Q: What does r²SCAN+rVV10 give for La2Pd2Bi in P4/mbm?
A: The elastic constant C11 is 118 GPa, the elastic constant C12 is 54.2 GPa, the elastic constant C13 is 66.5 GPa, the elastic constant C33 is 116 GPa, the elastic constant C44 is 17.2 GPa and the elastic constant C66 is 24.3 GPa.

Q: What does DFT-r2SCAN give for HfZrRh in Cmcm?
A: The elastic constant C44 is 70.3 GPa, the elastic constant C55 is 50.5 GPa and the elastic constant C66 is 71.1 GPa.

Q: What does DFT-r2SCAN give for La14ScAl in P4/mmm?
A: The elastic constant C11 is 55.5 GPa, the elastic constant C12 is 9.7 GPa, the elastic constant C13 is 19.4 GPa, the elastic constant C33 is 37.9 GPa, the elastic constant C44 is 22.8 GPa and the elastic constant C66 is 12.6 GPa.

Task: estimate the DFT-r2SCAN result for ScZr4P5 in I4/mmm.
Answer: elastic constant C11 237 GPa, elastic constant C12 126 GPa, elastic constant C13 41.5 GPa, elastic constant C33 316 GPa, elastic constant C44 55.6 GPa and elastic constant C66 139 GPa

Q: What does r²SCAN+rVV10 give for C4H6CuN6Na2O4 in P2/c?
A: The elastic constant C11 is 61.7 GPa, the elastic constant C12 is 16.6 GPa, the elastic constant C13 is 11.8 GPa, the elastic constant C22 is 48.6 GPa, the elastic constant C23 is 9.3 GPa and the elastic constant C33 is 38.7 GPa.

Task: estimate the DFT-r2SCAN result for TaNiRh in P63/mmc.
Answer: elastic constant C11 412 GPa, elastic constant C12 254 GPa, elastic constant C13 131 GPa, elastic constant C33 494 GPa and elastic constant C44 68.5 GPa

Task: estimate the r²SCAN+U+rVV10 result for Mn5CrO12 in C2/m.
Answer: elastic constant C46 -3.4 GPa

Task: estimate the DFT-r2SCAN result for Pb3(SeO3)2Cl2 in C2/c.
Answer: elastic constant C11 77.7 GPa, elastic constant C12 31.9 GPa, elastic constant C13 17.9 GPa, elastic constant C22 64.2 GPa, elastic constant C23 11.5 GPa and elastic constant C33 46.5 GPa

Task: estimate the DFT-r2SCAN result for Y2RuIrGe2 in Pmc21.
Answer: elastic constant C44 68.6 GPa, elastic constant C55 74.5 GPa and elastic constant C66 76.3 GPa

Q: What does DFT-r2SCAN give for Hf2CoCu in P21/m?
A: The elastic constant C44 is 74.8 GPa, the elastic constant C55 is 31.1 GPa, the elastic constant C66 is 79.5 GPa, the elastic constant C15 is 13.5 GPa, the elastic constant C25 is 4.4 GPa and the elastic constant C35 is -7.0 GPa.

Q: What does DFT-r2SCAN give for CaAg4Al8 in I4/mmm?
A: The elastic constant C11 is 156 GPa, the elastic constant C12 is 58.2 GPa, the elastic constant C13 is 54.1 GPa, the elastic constant C33 is 164 GPa, the elastic constant C44 is 48.9 GPa and the elastic constant C66 is 54.0 GPa.

Q: What does DFT-r2SCAN give for Sn4(C2O4)(PO4)2 in P21/c?
A: The elastic constant C46 is -6.1 GPa.

Q: What does DFT-r2SCAN give for Zr3IrAu2Al3 in P-62m?
A: The elastic constant C11 is 233 GPa, the elastic constant C12 is 98.9 GPa, the elastic constant C13 is 122 GPa, the elastic constant C33 is 230 GPa and the elastic constant C44 is 99.3 GPa.

Task: estimate the DFT-r2SCAN result for TmPtGa in Pnma.
Answer: elastic constant C11 161 GPa, elastic constant C12 92.9 GPa, elastic constant C13 95.8 GPa, elastic constant C22 219 GPa, elastic constant C23 117 GPa and elastic constant C33 200 GPa

Q: What does r²SCAN+rVV10 give for C6H7NS in Pc?
A: The elastic constant C44 is 7.1 GPa, the elastic constant C55 is 8.6 GPa, the elastic constant C66 is 4.6 GPa, the elastic constant C15 is 13.6 GPa, the elastic constant C25 is 6.0 GPa and the elastic constant C35 is 3.5 GPa.

Q: What does DFT-r2SCAN give for CaMg(TeO3)2 in C2/c?
A: The elastic constant C11 is 57.3 GPa, the elastic constant C12 is 33.5 GPa, the elastic constant C13 is 15.1 GPa, the elastic constant C22 is 65.6 GPa, the elastic constant C23 is 21.5 GPa and the elastic constant C33 is 92.5 GPa.

Task: estimate the DFT-r2SCAN result for AuScO3 in Cmmm.
Answer: elastic constant C11 191 GPa, elastic constant C12 137 GPa, elastic constant C13 78.7 GPa, elastic constant C22 277 GPa, elastic constant C23 122 GPa and elastic constant C33 338 GPa

Q: What does r²SCAN+rVV10 give for Bi2TeS2 in R3m?
A: The elastic constant C11 is 88.8 GPa, the elastic constant C12 is 24.6 GPa, the elastic constant C13 is 19.4 GPa, the elastic constant C33 is 36.1 GPa, the elastic constant C44 is 16.8 GPa and the elastic constant C14 is -8.4 GPa.

Q: What does DFT-r2SCAN give for Yb2Te4O11 in C2/c?
A: The elastic constant C11 is 156 GPa, the elastic constant C12 is 33.7 GPa, the elastic constant C13 is 44.3 GPa, the elastic constant C22 is 137 GPa, the elastic constant C23 is 44.5 GPa and the elastic constant C33 is 80.8 GPa.

Task: estimate the r²SCAN+rVV10 result for C9H10NO12Tb in P-1.
Answer: elastic constant C24 3.1 GPa, elastic constant C25 0.9 GPa, elastic constant C26 1.4 GPa, elastic constant C34 7.8 GPa, elastic constant C35 1.8 GPa and elastic constant C36 5.1 GPa

Q: What does r²SCAN+rVV10 give for tin sesquiselenide (Sn2Se3) in Pnma?
A: The elastic constant C44 is 15.3 GPa, the elastic constant C55 is 15.2 GPa and the elastic constant C66 is 27.4 GPa.

Task: estimate the r²SCAN+rVV10 result for SnSb3 in R-3m.
Answer: elastic constant C11 88.7 GPa, elastic constant C12 26.6 GPa, elastic constant C13 24.0 GPa, elastic constant C33 30.3 GPa, elastic constant C44 22.3 GPa and elastic constant C14 12.0 GPa

Q: What does r²SCAN+U give for NiTi2O2(PO4)2 in P21/c?
A: The elastic constant C46 is -5.1 GPa.

Q: What does DFT-r2SCAN give for ScVFe2 in P4/mmm?
A: The elastic constant C11 is 178 GPa, the elastic constant C12 is 56.6 GPa, the elastic constant C13 is 59.7 GPa, the elastic constant C33 is 154 GPa, the elastic constant C44 is 54.0 GPa and the elastic constant C66 is 61.5 GPa.